DFT results

Calculations on the (01-12) surface of CuTi2(PO4)3 in R-3c (ending in half a plane of Cu over O) with DFT (r2SCAN) yield a surface relaxation Δz of the outer Cu atoms (relative to the slab center, outward positive) of -0.53 Å.
Calculations on CaCrP₂O₈(100) in C2/m (outermost layer O, subsurface O) with DFT (r2SCAN) yield a surface relaxation Δz of the outer O atoms (relative to the slab center, outward positive) of 0.33 Å.
With DFT (r2SCAN), we obtain for Ir₂Ca₃C(101) in C2/c (outermost layer Ca, subsurface Ir) a surface relaxation Δz of the outer Ca atoms (relative to the slab center, outward positive) of 0.12 Å.
With DFT (r2SCAN), we obtain for Al₂PtCe(010) in Cmcm (outermost layer Ce, subsurface 2 Al) a surface relaxation Δz of the outer Ce atoms (relative to the slab center, outward positive) of -0.21 Å.
With DFT (r2SCAN), we obtain for the (10-14) facet of nordenskiöldine (CaSnB₂O₆) (outermost layer O, subsurface O and B) a surface relaxation Δz of the outer O atoms (relative to the slab center, outward positive) of -0.23 Å.
With r²SCAN+rVV10, we obtain for barium titanium selenide(11-20) in P6₃/mmc (outermost layer a half-occupied layer of Se, subsurface BaTiSe) a surface relaxation Δz of the outer Se atoms (relative to the slab center, outward positive) of -0.03 Å.
With DFT (r2SCAN), we obtain for Ag₅Eu(10-11) in P6/mmm (outermost layer a half-occupied layer of Ag, subsurface Ag and EuAg₂) a surface relaxation Δz of the outer Ag atoms (relative to the slab center, outward positive) of -0.18 Å.
With DFT (r2SCAN), we obtain for CuPtLa₂(010) in Pmc2₁ (outermost layer LaCu, subsurface LaPt) a surface relaxation Δz of the outer La atoms (relative to the slab center, outward positive) of 0.00 Å and a surface relaxation Δz of the outer Cu atoms (relative to the slab center, outward positive) of -0.36 Å.